r2SCAN with HSE06 band edges run on rhombohedral BaTiO3 (R3m), Cu on Ti's site (remark: less sure for a partly filled d or f shell; the host's gap is unsure; this method missed its lab check) finished: E(-/2-) - E_VBM = 1.59 eV, E_CBM - E(-/2-) = 2.37 eV, E(2-/3-) - E_VBM = 2.81 eV, E_CBM - E(2-/3-) = 1.15 eV